First-principles data

Q: What does r2SCAN ΔSCF on r2SCAN+rVV10 geometries give for an F atom (bonded to N; one of 3 alike) of intact adsorbed NF3 on hydroxylated m-ZrO₂(1̄11) at a bridging OH coverage of 4.5 nm⁻² (θ = 0.75 nm⁻²) (remark: not checked against measurements; at best metastable, as a reacted form is lower)?
A: The initial-state contribution to the fluorine 1s chemical shift from fluorine bonded to nitrogen in NF₃ vapour is 0.42 eV.